Simulation summary

HSE predicts that N on O's site in Ba2MgSi2O7 (space group P-421m) (site 2c at 0 0.5 0.86) has a transition level above valence band (+1/0) of 0.90 eV, a transition level below conduction band (+1/0) of 5.37 eV, a transition level above valence band (0/-1) of 2.55 eV and a transition level below conduction band (0/-1) of 3.72 eV.
r2SCAN with HSE06 band edges predicts that a missing O atom in Ba2HfTiO6 (space group P4mm) (site 1b at 0.5 0.5 0.96) (remark: further charges may be stable) has a zero phonon line (hole capture at charge +1) of 3.37 eV, a relaxation energy (hole capture at charge +1) of 0.80 eV, a mean phonon energy (hole capture at charge +1) of 84 meV, a lower bound on the Huang Rhys factor (hole capture at charge +1) of 9.6, a classical barrier to nonradiative capture (hole capture at charge +1) of 2.05 eV and an emission peak if radiative (hole capture at charge +1) of 2.57 eV.
HSE predicts that TaVO5 (0 1 1) (space group Pnma) (top layer O, then a half-occupied layer of O and V, from the bulk band edges) has an ionization energy of 10.2 eV.
r²SCAN gives the (111) surface of Co3S4 (space group Fd-3m) (ending in half a plane of Co over S, from the bulk band edges) an ionization energy of 5.9 eV.
HSE predicts that CaAg2ZrF8 (1 1 2) (space group I-4) (top layer F, then F and F, from the bulk band edges) has an ionization energy of 7.5 eV.
r²SCAN predicts that orthorhombic SrCuO2 has a net moment of 0.0 μB/atom.
r²SCAN predicts that BiScO4 (0 1 0) (space group P2/c) (top layer 2 O, then Bi) has a computed gap at face of 1.56 eV.
HSE gives In-site Zr in zinc-blende InSb (space group F-43m) (remark: further charges may be stable) a transition level above valence band (+1/0) of 0.36 eV and a transition level below conduction band (+1/0) of 0.00 eV.
r²SCAN gives Mg as a dilute alloying solute in CaPtAl (space group Pnma) (remark: it replaces Al; with a chemical potential of -0.78 eV for the replaced atom) a heat of solution from its element of -0.27 eV.
r²SCAN gives electron self-trapping in MgZn4O5 (space group P3m1) (remark: no self-trapped carrier was found) a trapping energy of 0.00 eV.
r2SCAN with HSE06 band edges predicts that C-site N in Al2CS (space group I-42d) (in the growth that favours it most) has a formation energy with Fermi level in mid gap of -0.17 eV.
HSE gives the complex formed by O-site C and O-site N in monoclinic HfO2 (space group P2_1/c) (remark: a level of C_O–N_O may be missing) a binding energy (positive if they attract) (C_O(+4) + N_O(-1) → C_O–N_O(+3)) of 3.02 eV, a binding energy (positive if they attract) (C_O(+3) + N_O(-1) → C_O–N_O(+2)) of 2.77 eV, a binding energy (positive if they attract) (C_O(+2) + N_O(-1) → C_O–N_O(+1)) of 2.52 eV and a binding energy (positive if they attract) (C_O(-2) + N_O(-1) → C_O–N_O(-3)) of -0.54 eV.
r2SCAN+rVV10 gives Ba3SnO (0 1 1) (space group Imma) (top layer a half-occupied layer of O, then Ba) a surface energy of 0.8 J/m2.
HSE gives AlZrSbO6 (1 1 1) (space group P4_2nm) (top layer AlO2, then O and Zr, from the bulk band edges) an electron affinity of 3.9 eV.
r²SCAN predicts that CaTiTeO6 (11-22) (space group P312) (top layer O, then 2 O, from the bulk band edges) has an ionization energy of 7.8 eV.
r2SCAN with HSE06 band edges predicts that a H interstitial defect in alpha-BiTaO4 (in the growth that favours it most) has a formation energy with Fermi level in mid gap of 0.15 eV.
HSE predicts that the Y self-interstitial in yttrium aluminum garnet (Y3Al5O12) has a transition level above valence band (+3/+2) of 5.17 eV and a transition level below conduction band (+3/+2) of 1.13 eV.
r²SCAN gives V5Ga2C3 (10-11) (space group R-3m) (top layer V, then C, Ga, V and V) a work function of 3.6 eV.
r²SCAN predicts that a (1 0 0) slab of cuprostibite (Cu2Sb) (top layer Cu2Sb, then Cu2Sb) has a work function of 4.7 eV.
r2SCAN+rVV10 with HSE06 band edges gives Ba-site La in BaCuScTe2Se (space group Cmcm) (in the growth that favours it most) (remark: further charges may be stable) a formation energy with Fermi level in mid gap of 0.51 eV.
r2SCAN with HSE06 band edges gives Se on the O site in La4Si2O7Se3 (space group I4_1/amd) (site 8e at 0 0.25 0.14) a transition level above valence band (0/-2) of 3.10 eV and a transition level below conduction band (0/-2) of 0.23 eV.
HSE predicts that the complex formed by O-site F and Ga-site Si in InGaZnO4 (space group P2/m) (an ordered alloy) has a binding energy (positive if they attract) (Fermi level at the valence band's top) of -0.31 eV, a binding energy (positive if they attract) (Fermi level at mid-gap) of -0.31 eV, a binding energy (positive if they attract) (Fermi level at the conduction band's bottom) of -0.31 eV and a binding energy (positive if they attract) (between neutral defects) of -0.31 eV.
r²SCAN gives CaPd5P2 (0 1 1) (space group Immm) (top layer a half-occupied layer of Ca, then Pd) a tensile surface stress averaged over directions of 1.3 N/m.
HSE gives the (10-10) surface of MgZnSnF6 (space group P312) (ending in half a plane of SnF2 over Mg, from the bulk band edges) an electron affinity of 1.9 eV.